amorphous In-Ga mixed oxide with a molar In-to-Ga ratio of 2:1, In atom (bonded to 5 O; 3.90 Å from the defect) at interstitial H (charge +1; as a hydroxyl; nearest metals Ga at 2.5 Å, In at 2.7 Å, In at 2.8 Å, Ga at 3.1 Å and In at 3.1 Å) / DFT (r2SCAN) (remark: not checked against measurements; a learned potential made the glass; includes a lasting rearrangement of the glass; without the cell's charged background, about 0.2 eV higher per unit of positive charge; with the core hole its sign may differ) / In 1s XPS binding energy shift (initial-state approximation) referenced to the mean of all In sites in the defect-free film: -0.05 eV / initial-state ΔBE(In 1s) vs. the same atom without the defect: 0.04 eV
fully H-covered Ge(111) surface (one terminal H per first-layer Ge), band of the antisymmetric Mo-O stretch of O bonded to Mo (one mode per cell) at the reacting site after the step Ge-H* + MoO2Cl2 → Ge-MoO2Cl* + HCl, 1.2 nm² cell / rev-vdW-DF2 (remark: not checked against measurements; the product may have lower forms) / IR intensity per cell from the dynamic dipole normal to the surface: 0.0 km/mol
ScAl3 in Pm-3m, freestanding 0.94-nm-thick (111)-oriented thin film, 4 atomic layers, 300 K, current along [10-1] / PBEsol on rescaled r²SCAN geometries (remark: not checked against measurements) / σ/σ_bulk (same constant τ): 0.372
a-In–Ga–Zn–O with cation ratio In:Ga:Zn = 2:1:2, O atom (bonded to 3 In and 1 Ga; 3.33 Å from the defect) at an O vacancy with one H 2.1 Å away (charge -1; as H on metal; the missing O was bonded to 3 In and 1 Zn; the metals nearest to the vacant site are Zn at 1.7 Å, In at 1.7 Å, In at 2.1 Å, In at 2.6 Å and Zn at 3.6 Å) / DFT (r2SCAN) (remark: not checked against measurements; a learned potential made the glass; it may ionize in a larger cell; metals trap two of the electrons, and in HSE06 such forms are almost never as stable as charge +1; without the cell's charged background, about 0.2 eV higher per unit of positive charge; with the core hole its sign may differ) / O 1s XPS binding energy shift (initial-state approximation) referenced to the mean of all O sites in the defect-free film: 0.28 eV / initial-state ΔBE(O 1s) vs. the same atom without the defect: 0.14 eV
Langmuir–Hinshelwood step H2O2* + O* → OOH* + OH* on the (110) surface of Mo precovered with 10.7 O per nm², 1.12 nm² cell / harmonic transition-state theory on r²SCAN+rVV10//rev-vdW-DF2 (remark: the same calculation in rev-vdW-DF2 missed its lab check on clean surfaces' barriers; a bond is so stretched that an adsorbate may be little more than its pieces; a pose with a barely broken bond is lower; includes a transfer of charge that depends on the cell, and is probably overstated; an adsorbed state may be short-lived; the layer has a lower arrangement that the search missed; the layer rearranges into a higher form than its reference, and a lower one may exist; only an estimate, as no saddle converged) / log₁₀(k_−1/s⁻¹), reverse step, per site with θ = 1 for each reacting adsorbate, T = 300 °C: 3.1
Si–N bond cleavage in Si(CH3)(OH)2-NHSiH3 (a cluster model of SiCN) by H3PO4 together with H3O⁺ in aqueous solution, 3 further explicit waters, etchant at 1 mol/L, its parts already together, associative path / PBE0-D3(BJ)/SMD//B3LYP-D4 (remark: this method missed its lab check) / reactant-complex free energy at 25 °C, referenced to the free reactants: -1.9 kJ mol⁻¹ / Gibbs free energy of the first transition state (Si-O bond formation) relative to the separated reactants at 25 °C: 38.2 kJ mol⁻¹ / relative Gibbs energy of the intermediate adduct (25 °C, separated reactants taken as zero): 9.0 kJ mol⁻¹ / Gibbs free energy of the product complex relative to the separated reactants at 25 °C: -55.5 kJ mol⁻¹
the aqueous cleavage of the Ge-Ge bond of Ge(OH)-Ge at a corner of a ten-atom cage cut from germanium and capped with H, as on a (111) face (a cluster model of germanium) by HF, 3 further explicit waters, etchant at 1 mol/L, associative path / B3LYP-D4/C-PCM (remark: this method missed its lab check; rough, as its top isn't a saddle; ωB97M-V's barriers for Ge and SiGe are far above those from measured etch rates) / Gibbs free energy increase at 25 °C between the two points that define the ωB97M-V barrier: 138.0 kJ mol⁻¹
the reaction CH3OH* → CH2OH* + H* on Ru(10-15) precovered with 1.2 dmpd per nm², 1.69 nm² cell, dmpd: 2,4-dimethylpentadienyl / RPBE//rev-vdW-DF2 (remark: the clean surface's cell may differ in width) / ΔE_a,app (covered − clean), with gas-phase reference states: 0.16 eV
C in place of one Ti atom 0.4 Å below the Si/Ti-terminated TiSi(210) surface, axes b < c < a, C relaxes off the site / rev-vdW-DF2 (remark: this method missed its lab check on pure metals) / C-on-Ti formation energy E_form (chemical potentials: gas-phase CH4 − 2 H2 for C, elemental solid for Ti): 4.18 eV / energy of the impurity at this site relative to the same kind of site 5.1 Å deep (negative means more stable here): -1.29 eV
decomposition of Si3H8* to SiH3SiHSiH3* + H* over silicon-terminated NbSi2(10-12) with preadsorbed iodine (5.2 atoms/nm²), 1.53 nm² cell / RPBE//rev-vdW-DF2 (remark: the layer rearranges into a higher form than its reference, and a lower one may exist; any barrier to entering the layer is left out) / E_a,app (from the gas-phase reactant): 1.30 eV
surface decomposition of CH3CC* to CH2CC* + H* on the Al termination of Ni2Al3(10-11) / r²SCAN+rVV10//rev-vdW-DF2 (remark: not checked against measurements) / energy change of the surface reaction, each species adsorbed on its own: -0.10 eV
4H-SiC in P63mc, B on C's site next to Cl on C's site, 4H polytype, charge -2, C1 symmetry, local vibrational mode: the only one, mainly a stretch of Si-B / PBEsol at r²SCAN's lattice (remark: may lie within the host's longitudinal optical band) / harmonic vibrational wavenumber: 956 cm-1
an N dangling bond (backed by two Si) with added F near the interface of Si3N4 on the polar faces of GaN, 1.8 Å into the amorphous Si3N4 from interface 2, the N face, (000-1), of GaN against Si3N4 / hybrid DFT (HSE06) (remark: one site in one model; a metastable level; a lower structure may be missing; a nearby site is lower; a lower state of another sort isn't counted; the carrier is trapped on other atoms nearby; this method missed its lab check) / trap energy E_T − E_V for the +1/0 transition, with respect to the GaN valence band: 1.04 eV
α-quartz SiO2 in P3221, S_O–Zr_Si pair, charge +1, spin 1/2, about C1 symmetry, nucleus: O with 2 Si at 1.60 to 1.62 Å, 3.05 Å from the atom with the most spin, the lower in isotropic coupling's size of 2 such / r²SCAN on HSE06 geometries (remark: in a test radical the isotropic part was over 25% off the all-electron value) / isotropic part of the ¹⁷O hyperfine tensor: -2.96 MHz / anisotropic ¹⁷O hyperfine coupling constant b (A∥ = a + 2b): -2.78 MHz
Rh(111) (clean), band of the bend of CH bonded to two C and Rh (mixed with the in-plane vibration of H bonded to three Rh; the 6th highest in wavenumber of 6 such; 5 modes per cell) at the reacting site before the step C5H5* + H* → CpH (earlier: CpH dissociates at a bond to H), 1.0 nm² cell / r²SCAN+rVV10 (remark: not checked against measurements) / IR intensity per cell from the dynamic dipole normal to the surface: 20 km/mol
interstitial H in amorphous In-Ti oxide (In:Ti = 5:1), 155-atom sample no. 6 / DFT (r2SCAN) (remark: a learned potential made the glass; not checked against measurements) / mean relative energy of all O-site configurations vs. the lowest-energy structure found, charge +1: 0.87 eV / SD of the energy over all O sites, q = +1: 0.36 eV